First-principles data

formula & symmetry & theory & result \\
\hline
Na6Ag7 & R-3m & r2SCAN meta-GGA & rigidity modulus 15 GPa; E 40 GPa \\
Ga$_2$AlAsSe$_3$ & Cm & HSE06 hybrid DFT & calculated E$_{gap}$ 1.38 eV \\